Calculated properties

crystal	space group	case	functional	remark	highest phonon wavenumber at q = 0 (without LO–TO splitting) [cm-1]	experiment
gamma-InSe	-	(0001) biaxial strain, ε∥ = +2.4%, ε⊥ = 0	PET-OMat-S+D3(BJ) (machine-learned potential)	without LO-TO splitting	212	unstrained InSe (γ (3R), R3m): highest zone-centre phonon 225 cm⁻¹ (single crystal, A1 nonpolar mode, Raman scattering)
Cu2Si	P-62m	-	PET-MAD-S 1.6 (machine-learned potential)	without LO-TO splitting	335	-
SrLa2Se2F4	I4/mmm	same cell size and shape as SrLa2S2F4	hybrid DFT (HSE06)	without LO-TO splitting	397	-
Cs3TaTe2Po2	Fmm2	-	optB88-vdW	without LO-TO splitting	212	-
SnC2N4	Pn-3m	-	PET-MAD-S 1.6+D3(BJ) (machine-learned potential)	without LO-TO splitting	2345	-
Ba2LaRuO6	P-1	-	hybrid DFT (HSE06)	not the ground state; without LO-TO splitting	759	-
wurtz-stannite Ag2CdSiS4	-	shear strain of +3.6% between the [010] and [100] directions	PBE0-1/3	without LO-TO splitting	540	-
Zn4SSeTe2	Cm	-3% uniaxial strain along [010]	DFT (r2SCAN)	without LO-TO splitting	299	-
TlFeB2O6	R-3	-	hybrid DFT (HSE06)	not the ground state; without LO-TO splitting	1240	-
zinc-blende AlP	F-43m	+2.4% uniaxial strain along [111]	DFT (LDA)	without LO-TO splitting	435	unstrained AlP (zincblende, F-43m): zone-centre TO phonon 439.4 cm⁻¹ (single crystal)
MoPt2-type VNi2	-	+0.8% (010) biaxial strain	DFT (PBEsol)	without LO-TO splitting	275	-
TaNi	P4/mmm	-	AM05	without LO-TO splitting	241	-
Ba2IrZnN	P4/mmm	+2% strain along [110], no Poisson relaxation	hybrid DFT (HSE06)	without LO-TO splitting	789	-
ReAlSn	I4mm	-	DFT (r2SCAN)	without LO-TO splitting	363	-
CsCu2BiCl6	R-3	uniaxially strained by -3% along [0001]	DFT (PBEsol)	without LO-TO splitting	281	-
NbTiSi4	Amm2	-	PET-OMat-S (machine-learned potential)	without LO-TO splitting	437	-
HfCo3B	Pm-3m	-	DFT (r2SCAN)	doubtful; without LO-TO splitting	688	-
ordered RhCd0.5Hg1.5	Cmmm	uniaxially strained by -3% along [010]	PET-OMat-S (machine-learned potential)	without LO-TO splitting	155	-
K2HgSe2	I4/mmm	-	DFT (r2SCAN)	without LO-TO splitting	259	-
Rb2NaInCl4	P2/m	same cell size and shape as Rb2NaInBr4	DFT (PBEsol)	without LO-TO splitting	137	-
SrAg2Se2	I4/mmm	-	DFT (r2SCAN)	without LO-TO splitting	170	-
ordered PbS0.25Se0.5Te0.25	R3m	-	GFN1-xTB (tight binding)	without LO-TO splitting	269	-
Na2ThAs2	P-3m1	+1.2% (11-20) biaxial strain	DFT (PBEsol)	without LO-TO splitting	193	-
TaVCrRu	P4mm	-	MACE-MPA-0 (machine-learned potential)	without LO-TO splitting	282	-